Computed values

formula & space group & method & remark & formation energy [eV per atom] \\
\hline
monoclinic Zn4Mg2Se4TeS & No. 8 & DFT-LDA & doubtful: it includes the strain energy of another functional's geometry & -0.72 \\
HgCd3S2Se2 & R3m & GGA-PBEsol & - & -0.50 \\
tetragonal TiCuAl2 & No. 123 & DFT-LDA & - & -0.44 \\
tetragonal ZnBeSe2 & No. 122 & PET-MAD-S 1.6+D3(BJ) (machine-learned potential) & - & -0.90 \\
trigonal TaRe3S4Se4 & No. 156 & DFT-LDA & doubtful: it includes the strain energy of another functional's geometry & -0.41 \\
orthorhombic ordered RbKSe0.5S0.5 & No. 31 & r²SCAN & - & -1.27 \\
Hf2WN3 & Immm & r²SCAN & - & -1.23 \\
monoclinic LaHTeSe & No. 6 & PET-MAD-S 1.6+D3(BJ) (machine-learned potential) & - & -1.25 \\